Q: What does HSE06 ΔSCF on r2SCAN geometries give for a metal with a share of the trapped electrons at interstitial H (charge -1; with two electrons trapped on metals) in amorphous In-Ga-Zn oxide (In:Ga:Zn = 5:1:6) (remark: not checked against measurements; a learned potential made the glass; most sites may ionize in a larger cell; some sites aren't minima in HSE06; most sites include a lasting rearrangement of the glass; most sites are probably less stable than at charge +1)?
A: The scatter (1σ) of the core-level In 3d binding-energy shift (over 34 sites where that is In) is 0.21 eV and the scatter (1σ) of the core-level Zn 2p binding-energy shift (over 12 sites where that is Zn) is 0.26 eV.